Calculated properties

Within DFT (PBE), Si2CGe (P3m1) is found to have a formation enthalpy of 0.4 eV/atom. Within AM05, BaCaTi2O6 (Amm2) (remark: doubtful: it includes the strain energy of another functional's geometry) is found to have a formation enthalpy of -3.2 eV/atom. Within MACE-MPA-0 (machine-learned potential), PbSc2ZrO6 (R32) is found to have a formation enthalpy of -2.9 eV/atom. CuPt-ordered InAs0.5Sb0.5 was studied in PBEsol+D3(BJ), where its formation enthalpy equals 0.0 eV/atom.